Calculated properties

- K2ZnSbCl (P63/mmc): HSE calculated energy band gap 1.47 eV
- GeSbAsO6 (P312): HSE calculated energy band gap 3.15 eV
- CsInO2 (R-3m): HSE calculated energy band gap 3.69 eV
- RhBO3 (P63/m): r²SCAN calculated energy band gap 1.31 eV